HSE06-D3(BJ)//r2SCAN+rVV10 gives the reaction O-SiH2(SiH3)* + NH3 → O-SiH2(NH2)* + SiH4 (co-reactant's ligand exchange; following O-H* + Si3H8 → O-SiH2(SiH3)* + SiH4; the grafted Si is bonded to one O of the surface) on α-cristobalite SiO2(101) with a single-silanol surface concentration of 4.9 × 10¹⁴ cm⁻² (A_cell = 1.63 nm²) a calculated gap of the thin slab with its surface states (before the step) of 6.35 eV, a highest occupied level of the slab (before the step, relative to vacuum) of -7.66 eV, a lowest unoccupied level of the slab (before the step, relative to vacuum) of -1.31 eV, a calculated gap of the thin slab with its surface states (at the transition state) of 3.55 eV, a calculated gap of the thin slab with its surface states (after the step, with any gaseous product gone) of 5.78 eV and a highest occupied level of the slab (after the step, with any gaseous product gone, relative to vacuum) of -7.19 eV.